Calculated properties

| Formula | Space group | System | Theory | Result |
|---|---|---|---|---|
| cubic MgNi$_{2}$Zr | Fm$\bar{3}$m | - | PBEsol+DMFT | largest local d moment surviving at long times in the paramagnet 0.088 Bohr magnetons; largest equal-time local magnetic moment of any d shell 0.994 Bohr magnetons; quasiparticle mass renormalisation 1.243 |
| orthorhombic CoRu$_{2}$Sc$_{3}$(010) surface | Cmmm | 6.6 Å thin film | PBEsol+DMFT | largest local d moment surviving at long times in the paramagnet 0.583 Bohr magnetons; largest equal-time local magnetic moment of any d shell 1.481 Bohr magnetons; quasiparticle mass renormalisation 1.488 |
| tetragonal CoFe$_{4}$Ni$_{2}$Pd | I4mm | - | PBEsol+DMFT | largest local d moment surviving at long times in the paramagnet 2.202 Bohr magnetons; largest equal-time local magnetic moment of any d shell 2.571 Bohr magnetons |
| cubic GeMn$_{3}$ | Pm$\bar{3}$m | gold on the germanium site (Au$_{Ge}$), site fraction 1/8 | PBEsol+DMFT | largest local d moment surviving at long times in the paramagnet 1.951 Bohr magnetons; largest equal-time local magnetic moment of any d shell 2.626 Bohr magnetons |
| orthorhombic Co$_{3}$Fe$_{3}$Ga$_{2}$ | Pmmm | platinum on the iron site (Pt$_{Fe}$) (next to 4 Fe and 4 Ga), 16.7% Pt doping | PBEsol+DMFT | largest local d moment surviving at long times in the paramagnet 2.536 Bohr magnetons; largest equal-time local magnetic moment of any d shell 2.749 Bohr magnetons |
| hexagonal HfNiP | P6$_{3}$/mmc | - | PBEsol+DMFT | largest local d moment surviving at long times in the paramagnet 0.046 Bohr magnetons; largest equal-time local magnetic moment of any d shell 0.984 Bohr magnetons; quasiparticle mass renormalisation 1.081 |
| trigonal GeMoSi | P3$_{2}$12 | - | PBEsol+DMFT | largest local d moment surviving at long times in the paramagnet 0.059 Bohr magnetons; largest equal-time local magnetic moment of any d shell 1.700 Bohr magnetons |
| orthorhombic Ru$_{5}$Ta$_{2}$V | Pbam | - | PBEsol+DMFT | largest local d moment surviving at long times in the paramagnet 0.082 Bohr magnetons; largest equal-time local magnetic moment of any d shell 1.759 Bohr magnetons |